{"compound": "V4C2SSe", "space_group": "P-6m2", "method": "r2SCAN", "ρ_calc [g/cm³]": 6.003, "average nearest-neighbor distance [Å]": 2.177, "a [Å]": 3.158, "unit-cell parameter c [Å]": 10.85, "average distance from the V site to its 3 nearest neighbors [Å]": 2.066}
{"compound": "F", "space_group": "P63/m", "measured": "F2 (solid): density 1.9 g/cm³", "method": "HSE06+D3", "remark": "doubtful: the pseudopotential, basis or grid may have caused an error", "ρ_calc [g/cm³]": 1.798}
{"compound": "KIrS2", "space_group": "P-3m1", "method": "r2SCAN", "ρ_calc [g/cm³]": 6.013, "average nearest-neighbor distance [Å]": 2.600, "a [Å]": 3.689, "unit-cell parameter c [Å]": 6.923, "average distance from the K site to its 8 nearest neighbors [Å]": 3.228}
{"compound": "In3GaAlN5", "space_group": "R3m", "method": "r2SCAN", "ρ_calc [g/cm³]": 6.204, "average nearest-neighbor distance [Å]": 2.024, "a [Å]": 3.369, "unit-cell parameter c [Å]": 41.77, "average distance from the N site to its 4 nearest neighbors [Å]": 2.074}
{"compound": "In3Al2P4Bi", "space_group": "R3m", "method": "r2SCAN", "ρ_calc [g/cm³]": 4.708, "average nearest-neighbor distance [Å]": 2.514, "a [Å]": 4.175, "unit-cell parameter c [Å]": 51.26, "average distance from the Bi site to its 4 nearest neighbors [Å]": 2.665}
{"compound": "NiRh2Al3", "space_group": "P-3m1", "method": "r2SCAN", "ρ_calc [g/cm³]": 7.450, "average nearest-neighbor distance [Å]": 2.530, "a [Å]": 4.169, "unit-cell parameter c [Å]": 5.115, "average distance from the Rh site to its 8 nearest neighbors [Å]": 2.558}
{"compound": "PbMgS2", "space_group": "C2/m", "method": "r²SCAN+rVV10", "ρ_calc [g/cm³]": 5.636, "average nearest-neighbor distance [Å]": 2.727, "a [Å]": 6.766, "b-axis lattice constant [Å]": 3.907, "unit-cell parameter c [Å]": 6.965, "β (conventional cell) [°]": 108.9}
{"compound": "Y2SSe2", "space_group": "Immm", "method": "r2SCAN", "ρ_calc [g/cm³]": 4.377, "average nearest-neighbor distance [Å]": 2.798, "a [Å]": 3.987, "b-axis lattice constant [Å]": 5.672, "unit-cell parameter c [Å]": 12.34, "average distance from the Y site to its 6 nearest neighbors [Å]": 2.820}